Computed values

SnAlAgTe3S (P1) was studied in MACE-MPA-0+D3(BJ) (machine-learned potential), where its formation energy equals -0.30 eV/atom.

Mg2CdZnO4 (R3m) (+3% uniaxial strain along [0001]) was studied in MACE-MPA-0 (machine-learned potential), where its energy relative to the unstrained cell equals 6.993 meV/atom and its uniaxial stress, positive in tension equals 7.067 GPa.

Within r2SCAN meta-GGA, Al4GaPSb4 (R3m) is found to have a volume of 27.4 Å³/atom.

Within r2SCAN meta-GGA, InAlCd4Sr2Si2 (C2) (at a pressure of 1 GPa) is found to have a lattice constant a of 6.313 Å, a lattice constant b of 11.81 Å, a lattice constant c of 6.299 Å, a density of 5.825 g/cm³, a mean distance to the nearest neighbour of 2.797 Å and a shortest distance from In to its first shell of neighbours of 2.821 Å.

Al5ScN6 (P31m) was studied in PET-OMAD-S+D3(BJ) (machine-learned potential), where its bulk modulus equals 193 GPa.

Within MS-B86bl, Nb2As (I4/mmm) is found to have a formation energy of -0.48 eV/atom.

Within SevenNet-0 (machine-learned potential), SnScTe (P4/nmm) is found to have a volume of 25.3 Å³/atom.

MgCaSb (I4/mmm) was studied in PBEsol+D3, where its volume equals 25.4 Å³/atom.

Within DFT-LDA, RuIr2 (Immm) is found to have a volume of 13.5 Å³/atom.

YRhCoP2 (I-4m2) was studied in DFT (PBEsol) (remark: not the ground state), where its elastic constant C13 equals 132.1 GPa, its elastic constant C33 equals 301.6 GPa, its elastic constant C44 equals 99.27 GPa, its largest spin moment on one atom equals 0.482 μB, its Poisson's ratio (Hill average) equals 0.281 and its longitudinal speed of sound in a polycrystal equals 6.164 km/s.

Within HSE06 hybrid DFT, Ir2MoHf3 (Cmmm) is found to have a volume of 17.4 Å³/atom.

L21 Co2MnSi ((001) biaxial strain, ε = +1%) was studied in r2SCAN meta-GGA, where its density of states within about 0.2 eV of the Fermi level equals 0.284 states/eV per atom, its mean Fermi velocity equals 5.583 10⁵ m/s, its spin polarisation near the Fermi level equals 98.47 %, its largest spin moment on one atom equals 3.164 μB, its energy relative to the unstrained cell equals 2.157 meV/atom and its mean in-plane stress, positive in tension equals 3.289 GPa. Measurements on unstrained Co2MnSi (Heusler, Fm-3m) find an ordered moment of 3.57 μB (for Mn).